AgCu<sub>2</sub>La<sub>8</sub> [C2/m, monoclinic] | PET-MAD-S 1.6 (machine-learned potential) | compression modulus 30 GPa
B<sub>2</sub>AsBi [R3m, rhombohedral] | PET-MAD-S 1.6 (machine-learned potential) | atomic volume 17.1 A^3/atom
CuMgRbTe<sub>2</sub> [I-4m2, tetragonal] | OFR2 | CBM effective mass 0.19 m_e
hawleyite (cadmium sulfide) | LDA (VWN) | CBM effective mass 0.09 m_e [observed: CdS (phase not stated): electron mass 0.21 m_e (averaged effective mass)]